{"compound": "Zr3RhGa5", "space_group": "P31m, trigonal", "system": "neutral Ga_{Zr}, 27-atom host supercell", "method": "HSE06 hybrid DFT", "density of states within about 0.4 eV of the Fermi energy [states/eV per atom]": 0.327}
{"compound": "Hf2TiS2Se4", "system": "Bi_{S} in a sheet, on 1 of 6 sublattice sites", "method": "DFT-LDA", "computed HOMO-LUMO gap [eV]": 0.000}
{"compound": "B1 SrS", "system": "neutral H_{i}, 32-atom host supercell", "method": "HSE06 hybrid DFT", "remark": "doubtful", "computed maximum gap around the Fermi energy [eV]": 1.713, "expt.": "undoped SrS (Fm-3m): band gap = 4.1 eV (298 K)"}
{"compound": "NaCl-type InTe", "system": "I_{Te}, on 1 of 16 sublattice sites", "method": "SevenNet-0 (machine-learned potential)", "substitution energy E_sub [eV]": -0.41}
{"compound": "HCrO2", "space_group": "Cc, monoclinic", "system": "neutral V_{Cr}, 32-atom host supercell", "method": "r2SCAN meta-GGA", "average outward breathing displacement of the defect's nearest neighbours [Å]": 0.063, "max. displacement of host atoms [Å]": 1.345}
{"compound": "IrNi4(101) surface", "space_group": "I4/m, tetragonal", "system": "film 9.0 angstroms in thickness", "method": "DFT-LDA", "remark": "doubtful: it includes the strain energy of another functional's geometry", "specific surface energy [J/m²]": 3.32}
{"compound": "LiIO3", "space_group": "P3, trigonal", "system": "neutral V_{I}, pure-element reservoirs, 30-atom supercell", "method": "r2SCAN meta-GGA", "defect formation enthalpy ΔHf [eV]": 7.12}
{"compound": "Ag2SbBS4", "space_group": "Pmn21", "system": "neutral B vacancy, 32-atom cell", "method": "r2SCAN meta-GGA", "average outward breathing displacement of the defect's nearest neighbours [Å]": 0.178, "max. displacement of host atoms [Å]": 0.618}